Computed values

Q: What does r2SCAN+rVV10 shifted to the HSE06 gap give for the potassium palladium arsenide K6PdAs2 (space group R-3m, #166)?
A: The static refractive index n(0) is 2.71, the electronic contribution to the dielectric constant is 7.36, the index of refraction at 589 nm is 2.35, the long-wavelength birefringence is 0.641, the birefringence value (Δn) at λ = 589 nm is 0.201 and the absorption threshold for vertical transitions at α = 1 μm⁻¹ is 0.92 eV.

Q: What does r2SCAN+U shifted to the HSE06 gap give for MnVO4 (space group Imma)?
A: The static refractive index n(0) is 2.44, the electronic contribution to the dielectric constant is 5.93, the index of refraction at 589 nm is 2.58, the long-wavelength birefringence is 0.470, the birefringence value (Δn) at λ = 589 nm is 0.513 and the Abbe no. is 12.